Computed values

Formula, Space group, Theory, Result
TiCo2Zn, Fm-3m, r²SCAN, max. atomic moment 1.17 μ_B; spontaneous magnetization 0.00 T; magnitude of the spin polarisation P at the Fermi energy 0.00 %; energy of the lowest non-ferromagnetic order relative to the ferromagnetic state -44.6 meV per magnetic atom
chromium(III) tantalate, Pmmm, r²SCAN, theoretical density 7.55 g/cm^3; formation energy ΔE_cp relative to the most competing phases 175 meV/atom; cohesive energy 6.46 eV per atom; N(E_F) 0.22 per eV per atom